With PBE, we obtain for NiHoP [I4_1md, No. 109] a volume of 16.7 Å³ per atom.

Calculations on NaTlO [P4/nmm, No. 129] with PBE yield a volume of 21.7 Å³ per atom.

With PBEsol, we obtain for Ge5Si3 [P3m1, No. 156] a volume of 21.8 Å³ per atom.

Calculations on lead ferrotantalate [P4/mmm, No. 123] (-2% (100) biaxial strain) with MACE-MPA-0 (machine-learned potential) yield a volume of 13.0 Å³ per atom.